Simulation summary

Task: estimate the r²SCAN-D4/SMD//B3LYP-D4 with no outer waters result for the aqueous equilibrium [Zn(H2O)6]²⁺ + C4H13N3 ⇌ [Zn(C4H13N3)(H2O)3]²⁺ + 3 H2O (ligand, in any protonation state: diethylenetriamine) (remark: the same calculation in ωB97M-V/SMD missed its lab check; the method's mean absolute error on like measurements is 10.1 log units).
Answer: log10 of the binding constant at 25 °C 17.1